Calculations on gaseous FeCpCl(CO) (name: carbonylchloro(cyclopentadienyl)iron) with binary-encounter-Bethe (BEB) theory on G0W0 levels//ωB97X-D3(BJ) (remark: not checked against measurements; a ground state's spin is unsure) yield an electron-impact TICS at 70 eV of 21.2 Å², an electron-impact TICS at 100 eV of 21.2 Å², an electron-impact TICS at 200 eV of 17.6 Å², an electron-impact TICS at 500 eV of 10.8 Å² and an electron-impact TICS at 1000 eV of 6.67 Å². With G0W0@ωB97X-D3(BJ)//ωB97X-D3(BJ), we obtain for gaseous CuF(dmap) (name: (1-dimethylamino-2-propoxo)fluorocopper) (remark: not checked against measurements) a vertical ionization energy from occupied level 37 (counted from the HOMO, degenerate levels as one) of 17.6 eV, a vertical ionization energy from occupied level 38 (counted from the HOMO, degenerate levels as one) of 19.2 eV, a vertical ionization energy from occupied level 39 (counted from the HOMO, degenerate levels as one) of 20.9 eV, a vertical ionization energy from occupied level 40 (counted from the HOMO, degenerate levels as one) of 23.1 eV, a vertical ionization energy from occupied level 41 (counted from the HOMO, degenerate levels as one) of 24.0 eV and a vertical ionization energy from occupied level 42 (counted from the HOMO, degenerate levels as one) of 24.5 eV. Calculations on an O atom (bonded to 2 Ga and 1 Zn at 1.81 to 1.96 Å) in amorphous phase of In-Ga-Zn-O with 1:4:1 cation stoichiometry (defect-free, quenched sample 5) with DFT (r2SCAN) (remark: such values missed their lab check; a learned potential made the glass) yield a ¹⁷O C_Q of 6.15 MHz and a quadrupole asymmetry parameter η of 0.42. Calculations on wurtzite-type AlN with yttrium substituted on 8.33% of the cation sites ((0001) film at -3% biaxial strain, one quasi-random Al44Y4N48 cell, uniform polarization reversal through the layered hexagonal structure) with DFT (LDA) yield a spontaneous polarization Ps (half the switched charge along c) of 144.2 μC/cm2. Calculations on Si/Ti-terminated C54-TiSi2(131) with one Si atom 4.6 Å below the surface replaced by Mo (axes a < b < c) with RPBE on rescaled rev-vdW-DF2 geometries (remark: the same calculation in rev-vdW-DF2 missed its lab check on pure metals) yield a formation energy of substitutional Mo on the Si site (referenced to the elemental solids) of 1.64 eV. With DFT (r2SCAN), we obtain for an O atom (bonded to 1 In and 3 Zn; 2.90 Å from the defect) at an O vacancy (charge +2; the missing O was bonded to 1 In and 3 Zn; nearest metals Zn at 2.5 Å, In at 2.8 Å, Zn at 2.9 Å, Zn at 3.0 Å and Zn at 3.1 Å) in amorphous In-Zn oxide (In:Zn = 1:2) (remark: such values missed their lab check; a learned potential made the glass; the sign means little, as η is near 1) a ¹⁷O C_Q of -2.64 MHz and a quadrupole asymmetry parameter η of 0.98. With G0W0@ωB97X-D3(BJ)//ωB97X-D3(BJ), we obtain for gaseous CoEt(CO)4 (name: tetracarbonyl(ethyl)cobalt) (remark: not checked against measurements) a vertical ionization energy from occupied level 1 (counted from the HOMO, degenerate levels as one) of 8.4 eV, a vertical ionization energy from occupied level 2 (counted from the HOMO, degenerate levels as one) of 9.6 eV, a vertical ionization energy from occupied level 3 (counted from the HOMO, degenerate levels as one) of 9.6 eV, a vertical ionization energy from occupied level 4 (counted from the HOMO, degenerate levels as one) of 12.4 eV, a vertical ionization energy from occupied level 5 (counted from the HOMO, degenerate levels as one) of 12.8 eV and a vertical ionization energy from occupied level 6 (counted from the HOMO, degenerate levels as one) of 14.1 eV. With harmonic transition-state theory on optB88-vdW//rev-vdW-DF2, we obtain for the reaction RhCl(CO)2* → Rh(CO)2* + Cl* on Rh(111) precovered with 11.9 Al per nm² (1.01 nm² cell) (remark: the same calculation in rev-vdW-DF2 missed its lab check on clean surfaces' barriers; a bond is so stretched that an adsorbate may be little more than its pieces; an adsorbed state may be short-lived; it may split as it lands; the search may have missed a lower arrangement of the layer; may be too fast, as any rise to the separated fragments isn't counted) a log10 of the forward rate coefficient in s⁻¹ at 200 °C of 11.8, a log10 of the forward rate coefficient in s⁻¹ at 300 °C of 11.9 and a log10 of the forward rate coefficient in s⁻¹ at 400 °C of 12.0. With LC-ωPBE-D3(BJ)/SMD//B3LYP-D4, we obtain for the reaction of HF with SiF3–NHBH2 (model compound for SiBN) that cleaves the Si–N linkage in aqueous solution (3 further explicit waters, etchant at 1 mol/L, associative path) (remark: this method missed its lab check; the change with temperature is unreliable; ωB97M-V's Si-N barriers are far below those from measured etch rates) a per-bond log10 TST rate (rate in s⁻¹) for 1 M etchant at T = 80 °C of 5.4. Calculations on a nitrogen-on-oxygen substitution (NO) in ferroelectric orthorhombic HfO2 (on the O site with 3 Hf neighbours at a mean 2.10 Å, net spin 1 μB at charge 0 and 0 μB at charge -1, in a metastable form at charge -1) with hybrid DFT (HSE06) yield a (0/-1) CTL above the VBM of 2.33 eV and a (0/-1) CTL below the CBM of 3.76 eV. With PBEsol on r²SCAN geometries, we obtain for vacancy-mediated migration of antimony in RhSi (space group Pnma, #62) (on Si's site, paired with a vacancy of Si, axes b < a < c) (remark: not checked against measurements) an Eb(solute–vacancy), with Eb > 0 for attraction of 0.42 eV. Calculations on a ligand-transfer intermediate in the gas-phase reaction AlF3 + SnCl4 → AlClF2 + SnCl3F (singlet, with both the old and the new bonds) with PBE0-D3(BJ)//ωB97X-D3(BJ) (remark: not checked against measurements) yield an enthalpy change from the free reactants at 298 K of -68.8 kJ mol⁻¹. Calculations on a pair made of fluorine at an interstitial site and a sulfur substitutional (F_i–S_Si) in c-Si (charge 0, spin 1/2, about Cs symmetry) with PBEsol on HSE06 geometries (remark: probably depends on the cell's size; sensitive to the k-mesh) yield a net spin magnetization summed over all F sites of 0.02 electrons, a net spin magnetization summed over all S sites of 0.03 electrons and a net spin magnetization summed over all Si sites of 0.95 electrons. Calculations on the gas-phase conversion of Mo(NH2)3Cl2 to Mo(NH2)4Cl via protonolysis by NH3 with release of HCl with collision-limit rate theory on ωB97M-V//ωB97X-D3(BJ) (remark: this method missed its lab check on rates; no saddle was found, and the real rate may be far lower; a second search found a slower path, over a saddle) yield a decadic logarithm of an upper limit on the reaction rate constant in cm³ per molecule per second at 100 °C in the high-pressure limit of -19.0, a decadic logarithm of an upper limit on the reaction rate constant in cm³ per molecule per second at 200 °C in the high-pressure limit of -16.7, a decadic logarithm of an upper limit on the reaction rate constant in cm³ per molecule per second at 300 °C in the high-pressure limit of -15.2 and a decadic logarithm of an upper limit on the reaction rate constant in cm³ per molecule per second at 400 °C in the high-pressure limit of -14.1. Calculations on the etch step *AsH + HCl(g) → Cl (on 1 In) + *AsH-H (HCl splitting its H-Cl bond; once the site has reacted with 1 HCl) on bare In0.5Ga0.5As(110) (1.46 nm² cell) with transition-state theory on r²SCAN+rVV10 (remark: not checked against measurements; a barrierless path may exist; the alloy is an ordered stand-in) yield a common logarithm of the rate in s⁻¹ per empty site for crossing the barrier from the gas at 1 Torr and 250 °C of 2.3, a common logarithm of the rate in s⁻¹ per empty site for crossing the barrier from the gas at 1 Torr and 600 °C of 2.6, a log10 of the elementary-step rate constant in s⁻¹ from the adsorbed state at T = 25 °C of -1.2, a log10 of the elementary-step rate constant in s⁻¹ from the adsorbed state at T = 250 °C of 5.0 and a log10 of the elementary-step rate constant in s⁻¹ from the adsorbed state at T = 600 °C of 8.3. Calculations on crystalline GaAlAs2 (P-4m2) with 6.8×10²⁰ cm⁻³ of Si impurities at 6.25% Al-site occupancy (ordered alloy, periodic array of neutral dopants, at the undoped r2SCAN lattice, no spin-orbit coupling) with HSE06 on r²SCAN geometries (remark: not checked against measurements) yield a ΔEV on doping (host-core aligned) of -0.039 eV, a fraction of spectral weight preserved at the valence band edge of 99 %, a fraction of the valence band edge state on silicon of 0.4 %, a conduction-band shift ΔEc relative to the undoped crystal, aligned at the host cores of -0.070 eV, an unfolded spectral weight of the conduction band minimum of 94 % and a proportion of the CBM wavefunction residing on Si of 1.4 %.